First-principles data

Compound; Symmetry; Case; Method; Remark; Result; experimental value
Ti5W; P6/mmm, #191; -; HSE; doubtful: it includes the strain energy of another functional's geometry; E_form 0.1 eV/atom; -
SnZn4Se5; I4/mmm, #139; at 15 GPa; OFR2; -; computed VBM–CBM gap 0.0 eV; -
MgMnRu4Ga2; Immm, #71; -; r²SCAN; doubtful: it includes the strain energy of another functional's geometry; E_form -0.2 eV/atom; -
BaSrO4; C2/m; at 12 GPa; GGA-PBEsol; -; "transverse acoustic velocity v_T in polycrystalline form 3.038 km s⁻¹; Debye temperature from elastic wave velocities 426.8 K"; -
NaAs3O4I2; Amm2, #38; at 2 GPa; r²SCAN; -; electron effective mass 0.31 m_e; -
MoPd7; P-6m2, #187; -; r²SCAN; -; average volume per atom 15 Å³ per atom; -
Mg4RhPd2Ag; R-3m; -; WC; -; DOS within ~0.2 eV of E_F 0.421 states/eV per atom; -
L12 PdCu3; Pm-3m, #221; -2% uniaxial strain along [111]; vdW-DF2; -; computed VBM–CBM gap 0.0 eV; unstrained PdCu3 (Fm-3m): band gap 0 eV (a metal, no gap)
CdPtF6; P-31c; -; r2SCAN+rVV10; doubtful; hole effective mass (harmonic mean over directions) 6.137 m_e; -
Nb3ZrBi2P2; P3m1, #156; -; r²SCAN; -; E_form -0.6 eV/atom; -
WSnS4; Pmmn, #59; -; HSE06+D3(BJ); doubtful: it includes the strain energy of another functional's geometry; E_form -0.4 eV/atom; -
YCuSnS3; P21/m, #11; -; GGA-PBEsol; -; average volume per atom 21 Å³ per atom; -